Calculations on the gas-phase dissociative electron attachment e⁻ + ZrH(vinyl)3 → ZrH(vinyl)2⁻ (rearranged) + C2H3 with r2SCAN-D4//ωB97X-D3(BJ) (remark: not checked against measurements; a ground state's spin is unsure) yield a thermochemical threshold energy at 0 K of 2.65 eV.
With DFT-r2SCAN, we obtain for an O atom (bonded to 2 Ga and 1 Zn; 3.05 Å from the defect) at interstitial H (charge -1; as a hydroxyl; nearest metals Zn at 2.3 Å, Ga at 2.3 Å, In at 2.5 Å, Ga at 2.8 Å and Ga at 3.0 Å) in amorphous In-Ga-Zn oxide (In:Ga:Zn = 1:4:1) (remark: such values missed their lab check; a learned potential made the glass; metals trap two of the electrons, and in HSE06 such forms are almost never as stable as charge +1) a quadrupole coupling C_Q of ¹⁷O of 4.69 MHz and a field-gradient asymmetry η of 0.27.
With transition-state theory on HSE06-D3(BJ)//r2SCAN+rVV10, we obtain for the reaction O-Fe(C5H5)* + N2H4 → O-Fe(NHNH2)* + CpH (co-reactant's ligand exchange; following O-H* + FeCp2 → O-Fe(C5H5)* + CpH; the grafted Fe is bonded to one O and one OH of the surface) on α-cristobalite SiO2(101) with 4.9 single silanols per nm² (1.63 nm² cell) (remark: r2SCAN+rVV10 missed its lab check on barriers; a lower path may exist; the products lie above the transition state) a log10 of the rate of crossing the barrier in s⁻¹ (from the gas at 1 Torr, per free site, 200 °C) of -2.8, a log10 of the rate of crossing the barrier in s⁻¹ (from the gas at 1 Torr, per free site, 300 °C) of -2.2, a log10 of the rate of crossing the barrier in s⁻¹ (from the gas at 1 Torr, per free site, 400 °C) of -1.7, a log10 of the rate constant of crossing the barrier in s⁻¹ (from the adsorbed state, 100 °C) of -5.9, a log10 of the rate constant of crossing the barrier in s⁻¹ (from the adsorbed state, 200 °C) of -2.1 and a log10 of the rate constant of crossing the barrier in s⁻¹ (from the adsorbed state, 300 °C) of 0.4.
With LAK with a full core hole on r2SCAN geometries, we obtain for an O atom (neighbours In at 2.11 Å (which has 5 O), In at 2.14 Å (5 O), In at 2.20 Å (5 O); 3.22 Å from the defect) at an O vacancy (charge +2; the missing O was bonded to 3 In; nearest metals In at 2.3 Å, In at 2.5 Å, In at 3.0 Å, In at 3.6 Å and In at 3.7 Å) in amorphous In-Zn oxide (In:Zn = 5:1) (1 eV broadening, energy scale calibrated to ZnO's measured peak) (remark: such values missed their lab check; a learned potential made the glass; includes a lasting rearrangement of the glass) a peak energy of the O K-edge absorption (5th of 6 peaks) of 538.6 eV and a peak energy of the O K-edge absorption (6th of 6 peaks) of 546.0 eV.
Calculations on the formation of the [MoO2(C3H2O4)(C3H3O4)(H2O)]⁻ anion by H⁺ release from aqueous [MoO2(C3H3O4)2(H2O)] (ligand, in any protonation state: malonate) with ωB97M-V/C-PCM//B3LYP-D4 with no outer waters and a literature proton hydration energy (remark: the same calculation in ωB97M-V/SMD missed its lab check) yield a pKa at 25 °C of -6.0.
With DFT-HSE06, we obtain for the V(La)-F(O) complex in hexagonal lanthanum(III) oxide (space group No. 164) (q = -3, S = 1/2, 4-fold coordinated O site with a mean La–O distance of 2.39 Å, approximate Cs symmetry) a net spin on all the F atoms of 0.07 electrons, a net spin on all the La atoms of 0.49 electrons and a net spin on all the O atoms of 0.44 electrons.
With r2SCAN+rVV10, we obtain for WF6 on 4H-SiC(000-1) terminated by one H atom per surface C atom (undissociated, 1.02 molecules/nm²) (remark: the gap nearly closes, so it's sensitive to the cell and method) a shortest nonbonded distance from adsorbate W to surface H of 3.51 Å and a largest change in W-F bond length on adsorption of 0.023 Å.
Calculations on K(i) in B-niobia (space group No. 15) with DD-RSH-CAM (remark: a lower state may be missing; not converged with the cell's size; this method missed its lab check) yield a transition level above valence band (+1/0) of 4.44 eV and a transition level below conduction band (+1/0) of 0.38 eV.
Calculations on interstitial H in amorphous In-Sn-Zn oxide (In:Sn:Zn = 4:1:1) with HISS (remark: a learned potential made the glass; not checked against measurements) yield a standard deviation over sites of the lowest single-hop barrier (charge +1, the proton moves to another O) of 0.24 eV.
Calculations on a free-standing (010) film of 6 cation layers cut from polar orthorhombic (Pca21) HfO2 (polar axis c, 2×1 cell, bare, doped with 2 Y for Hf and 1 O vacancy per 53 Å² cell, dopants in the middle layers) with LDA on r2SCAN+rVV10 geometries (remark: not checked against measurements; includes the doped film's leaving its phase; its sign can depend on which middle layer the dopants took) yield a change on doping in the vacuum-level step (face with the higher vacuum level before doping minus face with the lower vacuum level before doping) of -0.34 eV.
Calculations on Os(Si) in β-silicon nitride (charge +2, spin 1, about Cs symmetry, nucleus: Si with 4 N at 1.71 to 1.76 Å, 3.02 Å from the atom with the most spin, mean of 2 alike) with DD-PBE0 on HSE06 geometries (remark: the ground state is unsure; the isotropic part lacks core polarization) yield an isotropic ²⁹Si hyperfine coupling a of -4.37 MHz and an axial ²⁹Si hyperfine coupling b (A∥ = a + 2b) of -1.17 MHz.
With PBEsol ΔSCF on r2SCAN+rVV10 geometries, we obtain for a C atom (bonded to 2 H, O and C) of intact adsorbed EtOH on bare Cu2O(111) (coverage 0.81 per nm²) (remark: its lab check passed, but had no case like this; another termination may be more stable; the surface is metastable, as it has a lower form; includes a rearrangement of the slab; less sure, as electrons probably drifted into a level that the hole pulls down) a core-level C 1s binding energy (from the vacuum level of the adsorbate-free surface, calibrated to one measured line) of 292.06 eV.
With DFT-HSE06, we obtain for Cr(Si) in orthorhombic disilicon dinitride oxide (space group No. 36) (charge 0, spin 1, about C1 symmetry, nucleus: O with 1 Si at 1.63 Å and 1 Cr at 1.73 Å, 1.73 Å from the atom with the most spin) a principal ¹⁷O hyperfine value (smallest in size) of 0.32 MHz, a principal ¹⁷O hyperfine value (middle in size) of 2.75 MHz, a principal ¹⁷O hyperfine value (largest in size) of 7.98 MHz and a core-polarization part of the isotropic ¹⁷O hyperfine coupling of -0.01 MHz.
Calculations on the precursor complex in the gas-phase ligand metathesis of CuI with BCl3 giving CuCl and BCl2I (in the singlet electronic state) with PW6B95-D3(BJ)//ωB97X-D3(BJ) (remark: not checked against measurements) yield an enthalpy at 298 K relative to the separated reactants of -63.1 kJ/mol.
With optB88-vdW//rev-vdW-DF2, we obtain for the reaction Cu(hfac)* + H* → Cu* + Hhfac* on Al/Cu-terminated η2-CuAl(001) (axes b < c < a) (Hhfac: hexafluoroacetylacetone (enol), hfac: hexafluoroacetylacetonate) (remark: this method puts whole depositions too far uphill) a reaction energy (each species adsorbed separately) of 0.52 eV.
Calculations on Ca on Zr's site next to Ta on Zr's site in monoclinic ZrO2 (space group P21/c) (charge -1) with DFT-r2SCAN (remark: such values missed their lab check) yield an initial-state O 1s binding-energy shift from the perfect crystal (one atom 4.2 Å from the defect's centre) of -0.61 eV.
With ωB97X-D3(BJ), we obtain for the product complex of the gas-phase protolysis HfH2F2 + H2 → HfH3F + HF (singlet) a H-F distance (bond that the reaction forms) of 0.94 Å and a H-F Mayer bond order (bond that the reaction forms) of 0.92.
Calculations on the reaction Si-Si + HBr → Si-Br + H-Si of one molecule with one Si-Si bond in amorphous SiO_x network with stoichiometry x = 1.75 (represented by Si40O70) (at one 2.37 Å Si–Si bond selected for a low-lying TS, attacked centre linked to 3 O and 1 Si, leaving centre to 3 O and 1 Si with its back bonds at 107°, 110° and 112° to that bond) with rev-vdW-DF2 on r2SCAN+rVV10 geometries (remark: the same calculation in r2SCAN+rVV10 missed its lab check on reaction energies; the glass is a bond-switching model) yield a reaction energy (from the free gas and the empty glass, negative if favourable) of -0.67 eV.
With ωB97M-V/SMD//B3LYP-D4, we obtain for Si–Cl bond rupture by F⁻(aq) in the post-halogen-etch silicon model cluster Si(SiH3)3–Cl (microsolvated by 4 extra waters, 1 mol/L etchant, associative route) (remark: this method missed its lab check; rough, as its top isn't a saddle) a Gibbs energy barrier at 25 °C (largest rise from the reactants or any minimum reached first) of 27.1 kJ/mol, a log10 of the Eyring rate per bond in s⁻¹ (25 °C, 1 mol/L of etchant) of 8.0 and a log10 of the second-order Eyring rate constant per bond in L mol⁻¹ s⁻¹ (25 °C, dilute limit) of 8.0.
Calculations on a surface O atom (bonded to H and 2 Al, and to Al of the adsorbate; donating 2 H bonds to O; 0.1 Å above the adsorbate-free surface's top heavy atom) beside intact adsorbed Al(OiPr)3 on hydroxylated α-Al2O3(0001), with 15.3 bridging OH per nm² (coverage 0.73 per nm²) with r2SCAN+rVV10 yield a bond length O-H of 0.99 Å, a shortest bond length O-Al of 1.92 Å, a longest bond length O-Al of 2.17 Å, a bond length O-Al (to the adsorbate) of 1.83 Å and a shortest hydrogen-bond length from H to its acceptor (donated to O) of 1.98 Å.
With rev-vdW-DF2, we obtain for the SiH4* → SiH3* + H* step on Ni/Si-terminated NiSi(111) carrying 1.3 preadsorbed N,N'-diisopropylacetamidinate (iPr-amd) ligands per nm² (1.54 nm² cell, iPr-amd: N,N'-diisopropylacetamidinate) (remark: this method missed its lab check on clean surfaces' barriers; any barrier to entering the layer is left out; no saddle was found on the path) an energy of the proposed path's top relative to the gas-phase reactant of -0.17 eV.
Calculations on the reaction SiH4(g) → SiH3* + H* (dissociative adsorption; SiH3 goes to the P atom and H to the In atom) at two top atoms that face each other across a trough (bare In and bare P) on clean InP(110) surface (1.47 nm² surface cell) with rev-vdW-DF2//r2SCAN+rVV10 (remark: r2SCAN+rVV10 missed its lab check on barriers) yield an activation barrier (from the adsorbed state) of 0.44 eV, a transition-state energy (relative to the separated reactants) of 0.12 eV, a reverse barrier of 0.39 eV and an overall barrier (largest rise from any state to a later one) of 0.44 eV.
Calculations on SiGe:Be (F-43m, [Be] = 1.5×10²¹ cm⁻³, 6.25% of the Ge sublattice) (ordered alloy phase, periodic dopants in the neutral charge state, undoped r2SCAN lattice vectors, spin-orbit effects omitted) with DFT-r2SCAN (remark: the same calculation in HSE06 missed its lab check) yield a calculated change in the band gap on doping (between the host-like band edges) of -0.122 eV.
With r2SCAN+rVV10, we obtain for initially bare Pd(111), after adsorbing 15.3 O per nm² (0.79 nm² cell) (remark: a rebuilt layer, which a real surface needn't reach; its electronic state is in doubt; r2SCAN+rVV10's magnetism here may be an artefact) a mean Bader charge (added O bonded to 4 Pd, with at least one of those over 0.6 Å above it) of -0.89 e and a mean O-Pd bond length (added O bonded to 4 Pd, with at least one of those over 0.6 Å above it) of 2.000 Å.
Calculations on an O atom (bonded to 4 In; 3.12 Å from the defect) at an O vacancy (charge +2; the missing O was bonded to 4 In; nearest metals In at 2.3 Å, In at 2.4 Å, In at 2.5 Å, In at 2.8 Å and In at 3.0 Å) in amorphous In-Ga-O with In:Ga = 2:1 with LAK on r2SCAN geometries (remark: such values missed their lab check; a learned potential made the glass) yield a quadrupole coupling C_Q of ¹⁷O of 3.66 MHz.
With r2SCAN molecular dynamics, we obtain for the recoil ejection of HfF5 from the surface of a-HfO2, initially bare, with O swapped for 2 F at 7.5 nm⁻² (HfF5 incl. shared ligands, outward surface-normal kick, 2 Hf-F, 4 F-Hf surface bonds, Hf 1.82 Å below the top atom, 1.19 nm² cell, 0 K) (remark: not checked against measurements; it probably comes clear as an ion, and the cost of making it neutral is counted; may be off, as the trajectory didn't conserve energy well; a learned potential made the glass; the threshold for a recoil of one of its atoms alone could be quite different) a threshold recoil energy of 16.3 eV and a ratio of the threshold recoil energy to the frozen-atom removal energy of 1.13.
Calculations on gaseous WCl5(OEt) (name: pentachloro(ethoxo)tungsten) with binary-encounter-Bethe (BEB) theory on G0W0 levels//ωB97X-D3(BJ) (remark: not checked against measurements) yield a total electron-impact ionization cross section at 12 eV of 0.648 Å², a total electron-impact ionization cross section at 15 eV of 4.13 Å², a total electron-impact ionization cross section at 20 eV of 11.2 Å², a total electron-impact ionization cross section at 30 eV of 20.7 Å², a total electron-impact ionization cross section at 50 eV of 28.2 Å² and a total electron-impact ionization cross section at 70 eV of 29.6 Å².
With G0W0@ωB97X-D3(BJ)//ωB97X-D3(BJ), we obtain for gaseous Li(Me-amd) (name: (N,N'-dimethylacetamidinato)lithium) a binding energy of occupied level 1 (counted from the highest, with levels of like energy grouped) of 7.0 eV.
With ωB97X-D3(BJ), we obtain for the gas-phase addition OsO4 + N2H4 → OsO3(NH2NH)(OH) (remark: a species has a lower, rearranged form) a reaction entropy at 298 K and 1 bar of -143.3 J/(mol K) and a zero-point contribution to the reaction enthalpy of 3.2 kJ/mol.
Calculations on P(i) in 3C-gallium(III) phosphide (Cs-symmetric defect, net charge 0) with DFT-r2SCAN yield a bond length P-P (at the defect, 64-site cell, one k-point) of 2.107 Å and a net spin moment of 1 μB.
With DFT-r2SCAN, we obtain for Nb-doped cubic SrTiO3 (Pm-3m) with 3.7% of the Ti sites substituted (6.2×10²⁰ cm⁻³) (without spin-orbit coupling, periodic arrangement of neutral dopant atoms, undoped bulk r2SCAN cell dimensions) (remark: not checked against measurements; forms that distort the whole host were lower) a shift of the valence band edge on doping (aligned at the host's cores) of -0.043 eV, a spectral weight kept by the valence band edge of 100 %, a share of the valence band edge on Nb of 0.0 %, a shift of the conduction band edge on doping (aligned at the host's cores) of 0.009 eV, a spectral weight kept by the conduction band edge of 96 % and a share of the conduction band edge on Nb of 4.6 %.
Calculations on the ligand transfer F* + BF2Cl → Cl* + BF3, which hands Cl to a top Zn atom (originally bonded to 4 F and 1 O) on fluorinated wurtzite ZnO (10-10) surface with an F coverage of 11.9 nm⁻² (surface unit cell of 1.34 nm²) with r2SCAN+rVV10 (remark: the surface is metastable, as it has a lower form) yield a length of the new Cl-Zn bond in the product of 2.29 Å.